At the r²SCAN+D3(BJ) level, rhombohedral ordered Mg0.2Zn0.8S0.6Te0.4 (space group R3m, #160) shows a computed max. energy gap near EF of 0.850 eV and a computed highest occupied to lowest unoccupied eigenvalue gap of 0.850 eV.

At the OFR2 level, La_Pt^× (site 1 of 3) in tetragonal ordered LaPt2Sn0.5Si1.5 (space group P-4m2, #115) (simulation box of 30 atoms) shows a density of states within about 0.4 eV of the Fermi energy of 0.464 states/eV per atom.

At the GGA-PBEsol level, the (111) surface of Co3Si (space group Pm-3m) (11.9 Å film) shows an E_vac − EF of 4.95 eV.

At the PET-OMAD-S (machine-learned potential) level, the (10-10) surface of BaCu4As2 (space group R-3m) (4.8 Å film) shows a surface energy of 0.95 J/m².

At the PET-OMat-S (machine-learned potential) level, Pt_Sc^× (14-fold site) in rhombohedral Sc-Pt-Pd-Ag compound Sc4Pt2PdAg (space group R-3m, #166) (32-atom supercell, referenced to the pure elements) shows a defect formation enthalpy ΔHf of 0.28 eV.

In the lab, undoped GaN (hexagonal, P63mc) shows a band gap of 3.44 eV (298 K). At the DFT-LDA level, a vanadium dopant on a Ga site in rock-salt gallium nitride (substituted fraction x = 1/16) shows a computed max. energy gap near EF of 0.470 eV and a computed highest occupied to lowest unoccupied eigenvalue gap of 0.000 eV.

According to HSE, the (10-10) surface of WRh5 (space group P-62m) (8.1 Å film) (remark: doubtful: it includes the strain energy of another functional's geometry) has a surface energy of 2.75 J/m².

At the HSE06+D3 level, a 2D sheet of monoclinic Bi2SSeI2 (space group Pm, #6) (1L) shows a mean nearest-neighbor separation of 2.878 Å, a thickness excluding van der Waals radii of 3.981 Å, a unit-cell edge length a of 4.201 Å and a b of 7.395 Å.

According to PET-OMat-S (machine-learned potential), Nb2TaMo2W4 (space group C2/m) has a bulk elastic modulus of 246 GPa.

At the GAM level, the (11-20) surface of TlMnAsI6 (space group P312) (3.7 Å film) shows a VBM depth below vacuum of 5.80 eV.

At the GGA-PBEsol level, Ir_Rh (site 1 of 2) in tetragonal Rh-Co-Al compound Rh2CoAl4 (space group P4/mmm, #123) (substituted fraction x = 1/8) shows a density of states within about 0.4 eV of the Fermi energy of 0.455 states/eV per atom.

According to r²SCAN, Mo_Ta in cubic Ta-Fe-Zn compound TaFe4Zn (space group F-43m, #216) (substituted fraction x = 1/4) (remark: doubtful) has an energy of substitution of 0.86 eV.

At the r²SCAN+D3(BJ) level, rhombohedral cesium rubidium gold chloride (CsRbAuCl) (space group R3m, #160) shows a computed lowest direct bandgap of 3.419 eV.

At the GGA-PBEsol level, V_Ti^× in trigonal Ti3Nb3Ge2Si (space group P31m, #157) (simulation box of 27 atoms) shows a density of states within about 0.4 eV of the Fermi energy of 0.495 states/eV per atom.

According to PET-OMat-S (machine-learned potential), the (11-20) face of rhombohedral ordered Mg0.4Zn0.6S0.2Se0.8 (space group R3m, #160) (t_film = 6.0 Å) has a surface energy of 0.38 J/m².

At the r²SCAN level, a neutral Mo vacancy in V3Mo2Rh (space group P4/mmm) (24-atom cell) shows a density of states within about 0.4 eV of the Fermi energy of 0.917 states/eV per atom.